Calculations on triclinic BeMg2N6Si3 [P1] with Slack's formula on r²SCAN's elastic constants yield a lattice thermal conductivity at 300 K by Slack's formula of 39.5 W/(m K). Calculations on Li2B3O4N [Cmc21] with Slack's formula on r²SCAN's elastic constants yield a lattice thermal conductivity at 300 K by Slack's formula of 20.3 W/(m K). When O3ScY (cubic sesquioxide, Ia-3) is measured, the thermal conductivity is 4.1 W/(m K) (single crystal, undoped). Calculations on rhombohedral O3ScY [R3c] with Slack's formula on r²SCAN's elastic constants yield a lattice thermal conductivity at 300 K by Slack's formula of 12.5 W/(m K).